According to vdW-DF-C09, AgAsF4 in P4/mmm (remark: doubtful) has a harmonic mean of the directional hole effective masses of 5.438 m_e.
According to r2SCAN, LiNdSe2 in R-3m has a harmonic mean of the directional hole effective masses of 0.729 m_e, a modulus of rigidity (Hill average) of 19.51 GPa, a Hill-averaged Young's modulus of 50.12 GPa, an elastic tensor component C11 of 74.27 GPa, an elastic tensor component C12 of 16.91 GPa and an elastic tensor component C13 of 27.36 GPa.
According to LDA, Ca3SeO6 in R-3 has a harmonic mean of the directional hole effective masses of 2.079 m_e.
According to PBEsol, ordered Mg1.5Zn0.5PbS2Se in P1 ((001)-plane biaxial strain: -0.75%) has a harmonic mean of the directional hole effective masses of 1.029 m_e, a strain energy per atom of 0.413 meV per atom and a mean in-plane normal stress in the tension-positive convention of -0.311 GPa.